Calculated properties

When sodium metasilicate (Na<sub>2</sub>SiO<sub>3</sub>) in No. 36 is calculated with r²SCAN+rVV10, the low-frequency dielectric constant is 5.
When PbBi2S4 in R-3m is calculated with GGA-PBEsol, the low-frequency dielectric constant is 53.